Simulation summary

BaGeF (R3̄m) by DFT-r2SCAN -> heat of formation -2.36 eV/atom
Pt₂B (P6₃/mmc) by r²SCAN+SOC -> heat of formation -0.16 eV/atom
Nb₂LiKO₆ (R3) by TM -> heat of formation -2.59 eV/atom
Ti6CSb2 (P-62m) by vdW-DF-C09 (remark: doubtful: it includes the strain energy of another functional's geometry) -> heat of formation -0.52 eV/atom
HfZrO₄ (hafnium zirconate) (P4̄2₁m) by DFT-PBEsol -> heat of formation -3.48 eV/atom
ZrSnTe (P4/nmm) by DFT-PBEsol -> heat of formation -0.77 eV/atom
Sn₄GeS₄Se₆ (P3m1) by rVV10 -> heat of formation -0.31 eV/atom
BaPdGeSi2 (I4mm) by WC -> heat of formation -0.58 eV/atom
InBiS₃ (R3̄) by rev-vdW-DF2 (remark: doubtful: it includes the strain energy of another functional's geometry) -> heat of formation -0.53 eV/atom
CdK₂Cl₄ (C2/m) by DFT (LDA) (remark: doubtful: it relaxed to a cell whose proportions differ from the given one's by over 8%) -> heat of formation -1.80 eV/atom
LiNaRb₂S₂ (P4̄m2) by DFT-PBEsol -> heat of formation -1.14 eV/atom
Ag₃C₃N₃TeS₂ (Cm) by LAK (remark: doubtful: it includes the strain energy of another functional's geometry) -> heat of formation 0.16 eV/atom
Mg₂Cl₃Br (Pmm2) by HSE06+D3(BJ) -> heat of formation -1.94 eV/atom
Ga₆N₂PAs₃ (P3m1) by DFT-HSE06 (remark: doubtful: it includes the strain energy of another functional's geometry) -> heat of formation -0.21 eV/atom
WZrHf₂N₄ (P3m1) by DFT (LDA) (remark: doubtful: it includes the strain energy of another functional's geometry) -> heat of formation -1.88 eV/atom
PtSn₂NbTe₈ (P2/m) by LDA+SOC (remark: doubtful: it includes the strain energy of another functional's geometry) -> heat of formation -0.19 eV/atom
Ge2As2Te5 (P-3m1) by rVV10 -> heat of formation -0.04 eV/atom
AuRb₃Cl₂ (I4/mmm) by MS1 -> heat of formation -1.44 eV/atom
TlK₂RbCl₄ (P2/m) by WC -> heat of formation -1.73 eV/atom
LuTiGe (P4/nmm) by DFT (LDA) -> heat of formation -0.75 eV/atom
Ca₅TeSe₄ (Immm) by DFT-r2SCAN -> heat of formation -2.23 eV/atom
TaYB₄ (P6/mmm) by MS1 -> heat of formation -0.70 eV/atom
Ga₄NP₃ (Amm2) by DFT-PBEsol -> heat of formation -0.28 eV/atom
Sc2Si (P63/mmc) by SevenNet-l3i5 (machine-learned potential) -> heat of formation -0.59 eV/atom